Calculations on HgPbSn2Te4 in P2/m with PBEsol yield an energy of formation of -0.24 eV/atom.
Calculations on BaRaS6Sr4 in C2/m with r²SCAN+SOC (remark: doubtful: it includes the strain energy of another functional's geometry) yield an energy of formation of -2.43 eV/atom.
With PBEsol, we obtain for GaNbO4 in P2_12_12 an energy of formation of -2.33 eV/atom.
With HSE06, we obtain for NaLaYAg in P4mm (remark: doubtful: it includes the strain energy of another functional's geometry) an energy of formation of 0.00 eV/atom.